B2GP-PLYP-D3(BJ)//ωB97X-D3(BJ) predicts that the gas-phase dissociative ionization e⁻ + MoCp2F2 → MoCp2F + F⁺ + 2 e⁻ (remark: not checked against measurements) has a thermochemical onset at 0 K of 21.40 eV.
PBE0-D3(BJ)//ωB97X-D3(BJ) predicts that the gas-phase dissociative ionization e⁻ + SeCl(OiPr) → SeCl⁺ + OiPr + 2 e⁻ (remark: not checked against measurements) has a thermochemical onset at 0 K of 11.58 eV.
r2SCAN-D4//ωB97X-D3(BJ) predicts that the SbOCl + Cl⁻ channel of DEA to gaseous SbOCl2 (remark: not checked against measurements) has a thermochemical onset at 0 K of -1.68 eV.
ωB97M-V//ωB97X-D3(BJ) predicts that the gas-phase dissociative electron attachment e⁻ + 4-MeC6H4NH2 → C7H7⁻ (SMILES Cc1cc[c]cc1) + NH2 (parent molecule: 4-methylaniline) (remark: not checked against measurements) has a thermochemical onset at 0 K of 3.41 eV.
ωB97M-V//ωB97X-D3(BJ) predicts that the reaction CF3SH(g) + e⁻ → CF3(g) + SH⁺(g) + 2e⁻ (parent molecule: trifluoromethanethiol) (remark: not checked against measurements) has a thermochemical onset at 0 K of 13.74 eV.
ωB97M-V//ωB97X-D3(BJ) predicts that the gas-phase dissociative electron attachment e⁻ + tBu → Me2C=CH2 + H⁻ (parent molecule: tert-butyl radical) (remark: not checked against measurements) has a thermochemical onset at 0 K of 0.76 eV.
r2SCAN-D4//ωB97X-D3(BJ) gives the gas-phase dissociative ionization e⁻ + SiH2(OMe2) → SiH2⁺ + Me2O + 2 e⁻ (remark: not checked against measurements) a thermochemical onset at 0 K of 9.78 eV.
PBE0-D3(BJ)//ωB97X-D3(BJ) gives the gas-phase ion-pair dissociation e⁻ + COBr → CO⁺ + Br⁻ + e⁻ (remark: not checked against measurements) a thermochemical onset at 0 K of 10.93 eV.